Simulation summary

According to MEAM (force field), MoPt [Pmma] (+1.2% shear strain between [010] and [001]) has a lowest q = 0 optical phonon frequency ν_opt (minus sign if imaginary) of 79.51 cm^-1. At the DFT (PBEsol) level, TaVPt6 [Cmmm] (+0.8% biaxial strain in the (001) plane) shows a lowest q = 0 optical phonon frequency ν_opt (minus sign if imaginary) of 56.63 cm^-1. At the DFT (PBEsol) level, cubic V2MoMn [F-43m, #216] shows a lowest q = 0 optical phonon frequency ν_opt (minus sign if imaginary) of 256.5 cm^-1. According to BEEF-vdW, hexagonal MnCoGe [P63/mmc] has a lowest q = 0 optical phonon frequency ν_opt (minus sign if imaginary) of 94.37 cm^-1.